DFT results

## Cd$_{2}$ZnS$_{3}$ in Imm2
GGA-PBEsol results
average volume per atom: 22.8 Å³/atom

## 3R-MoSe$_{2}$, +1.5% biaxial strain in (0001), no Poisson relaxation
r2SCAN0 results
computed lowest direct bandgap: 2.521 eV
expt.: unstrained MoSe2 (P63/mmc): smallest direct gap = 1.57 eV (300 K, A exciton transition energy, exciton binding not added)